Calculated properties

| Compound | Symmetry | Case | Functional | Remark | Formation energy from the elements [eV per atom] |
|---|---|---|---|---|---|
| Ti2Mo2C3N | R-3m | - | MACE-MPA-0 (machine-learned potential) | - | -0.65 |
| In<sub>3</sub>Ga<sub>4</sub>BP<sub>8</sub> | P3m1 | - | DFT (r2SCAN) | - | -0.28 |
| CoPtNiSi6 | P3m1, No. 156 | - | SCAN | doubtful: it includes the strain energy of another functional's geometry | -0.47 |
| Au5Zn4Si | P4/mmm | - | hybrid DFT (HSE06) | doubtful: it includes the strain energy of another functional's geometry | -0.12 |
| SnBiTe<sub>3</sub> | R-3 | - | HSE06+D3(BJ) | doubtful: it includes the strain energy of another functional's geometry | -0.17 |
| CoAu<sub>3</sub>Sn<sub>4</sub> | P-3m1 | - | PET-OMat-S (machine-learned potential) | - | -0.16 |
| YScTe | P4/nmm | - | DFT (LDA) | - | -1.02 |
| Hf<sub>3</sub>Fe<sub>4</sub>In | R-3m | - | hybrid DFT (HSE06) | - | 0.26 |
| Mo<sub>10</sub>Si<sub>6</sub>C | P-31m | - | DFT (PBEsol) | - | -0.41 |
| TaRh2Al5 | Cm | - | DFT (PBEsol) | - | -0.48 |
| NbFe2Au8 | C2/m | - | hybrid DFT (HSE06) | doubtful: it includes the strain energy of another functional's geometry | 0.00 |
| PbCdTe<sub>2</sub> | R3m | - | DFT (PBEsol) | - | -0.22 |
| Hg<sub>2</sub>Be<sub>2</sub>S<sub>3</sub>Te | Cm | - | DFT (r2SCAN) | - | -0.49 |
| Pb4Sn2Se5Te | P3m1 | - | AM05 | doubtful: it includes the strain energy of another functional's geometry | -0.48 |
| Zn<sub>5</sub>Hg<sub>2</sub>Se<sub>7</sub> | R3m | - | PBEsol+D3 | doubtful: it includes the strain energy of another functional's geometry | -0.43 |
| BaVH<sub>6</sub> | R-3 | - | DFT (PBEsol) | - | 0.07 |
| Cd<sub>2</sub>Hg<sub>3</sub>ZnS<sub>6</sub> | P3m1 | - | WC | doubtful: it includes the strain energy of another functional's geometry | -0.40 |
| RbLiHgSe2 | I-4m2 | - | DFT (r2SCAN) | - | -1.03 |
| NiNO<sub>2</sub>F<sub>6</sub> | Cmmm | - | rev-vdW-DF2 | - | -0.95 |
| RbPtO<sub>6</sub>I | P-31c | - | SevenNet-0 (machine-learned potential) | - | -0.76 |
| CaSnSb<sub>2</sub>O<sub>8</sub> | Cmmm | - | rSCAN | doubtful: it includes the strain energy of another functional's geometry | -1.99 |
| Zr2NiSbP | P63/mmc | - | DFT (PBEsol) | - | -1.00 |
| Co<sub>9</sub>AgCu<sub>2</sub> | P-1 | P-1 ordered phase, 50% dissimilar pairs | DFT (PBEsol) | - | 0.21 |
| LaPbBi<sub>2</sub> | P4/mmm | - | r2SCAN+rVV10 | - | -0.62 |
| Sn4CdS4Te | I4/m | - | SevenNet-l3i5 (machine-learned potential) | - | -0.39 |
| NbZn<sub>2</sub>In | P4/mmm | - | MS-B86bl | - | -0.12 |
| Fe<sub>2</sub>Pd<sub>4</sub>SeS<sub>3</sub> | Cm | - | DFT (PBEsol) | - | -0.41 |
| Cr<sub>2</sub>Fe | Cmcm | - | PET-OMat-S (machine-learned potential) | - | 0.10 |
| Al<sub>5</sub>P<sub>3</sub>As<sub>2</sub> | C2 | - | DFT (LDA) | doubtful: it includes the strain energy of another functional's geometry | -0.55 |
| HfTaMoS6 | R3 | - | DFT (PBEsol) | doubtful: it includes the strain energy of another functional's geometry | -1.12 |
| H<sub>2</sub>ZnF<sub>4</sub> | C2/m | - | HSE06+D3(BJ) | doubtful: it includes the strain energy of another functional's geometry | -1.92 |
| Pd<sub>3</sub>Ag<sub>6</sub>Sn<sub>2</sub>Bi | P3m1 | - | hybrid DFT (HSE06) | - | -0.21 |